r²SCAN run on NiPdPt₂ (P4/mmm, tetragonal) finished: crystallographic density Dx = 16.32 g/cm^3, nearest-neighbor distance averaged over all atoms = 2.631 Å, lattice parameter a = 2.738 Å, c-axis lattice parameter = 7.540 Å, avg. NN distance at the Ni site (12 neighbors) = 2.643 Å